Calculated properties

When the (110) surface of ZrAuIn [F-43m] (15.9 Å film) is calculated with r2SCAN+SOC, the vacuum work function is 4.14 eV.